First-principles data

compound; case; theory; remark; result
amorphous ternary oxide containing indium and zinc in a mole ratio of 5 to 1; metal with a share of the trapped electrons at an O vacancy (charge 0); HSE06 on r²SCAN geometries; "such values missed their lab check, which had only other elements; a learned potential made the glass; most sites may ionize in a larger cell; some sites aren't minima in HSE06; some sites include a lasting rearrangement of the glass"; average magnitude of C_Q = e²qQ/h for ¹¹⁵In over the 7 sites with In–O coordination number 5 235 MHz
amorphous multicomponent oxide with In, Ga and Zn cations in a mole ratio of 4:2:3; "metal with a share of the trapped electrons at interstitial H (charge -1; with two electrons trapped on metals)"; HSE06 on r²SCAN geometries; "such values missed their lab check, which had only other elements; a learned potential made the glass; most sites may ionize in a larger cell; some sites include a lasting rearrangement of the glass; most sites are probably less stable than at charge +1"; "¹¹⁵In NMR quadrupolar coupling magnitude abs(C_Q), averaged over 30 In sites 280 MHz; magnitude of the ¹¹⁵In NQCC C_Q, lowest of 30 In-occupied sites 82 MHz; max abs(C_Q) for ¹¹⁵In over 30 sites where that atom is In 444 MHz; spread (1 s.d.) in the absolute value of the nuclear quadrupole coupling constant C_Q of ¹¹⁵In among 30 sites where the atom is indium 99 MHz; average magnitude of C_Q = e²qQ/h for ¹¹⁵In over the 9 sites with In–O coordination number 3 346 MHz; average magnitude of C_Q = e²qQ/h for ¹¹⁵In over the 16 sites with In–O coordination number 4 284 MHz"
amorphous multicomponent oxide with In, Ga and Zn cations in a mole ratio of 1:2:1; nearest metal to an H on metal at interstitial H (charge -1); HSE06 on r²SCAN geometries; "such values missed their lab check, which had only other elements; a learned potential made the glass; some sites include a lasting rearrangement of the glass; most sites probably have a lower form"; "¹¹⁵In NMR quadrupolar coupling magnitude abs(C_Q), averaged over 4 In sites 404 MHz; magnitude of the ¹¹⁵In NQCC C_Q, lowest of 4 In-occupied sites 338 MHz; max abs(C_Q) for ¹¹⁵In over 4 sites where that atom is In 505 MHz; spread (1 s.d.) in the absolute value of the nuclear quadrupole coupling constant C_Q of ¹¹⁵In among 4 sites where the atom is indium 81 MHz"